Computed values

The F_O defect in GaInZnO4 [#160] (at the 3a Wyckoff position with 1 Ga + 3 Zn neighbours, average distance 1.98 Å) was studied in DD-RSH-CAM (remark: a further charge may be stable; this method missed its lab check), where its maximum stable charge state, q_max equals 1 e and its minimum stable charge q_min equals 0.00 e. The reaction Si-O + NH3 → Si-NH2 + H-O of one molecule with one Si-O bond in a-SiO2 (averaged over 3 representative bonds) was studied in r²SCAN on r²SCAN+rVV10 geometries (remark: the same calculation in r2SCAN+rVV10 missed its lab check on reaction energies; a learned potential made the glass), where its energy change on reaction, starting from the free gas and the gas-free glass (negative when favoured) equals 1.23 eV.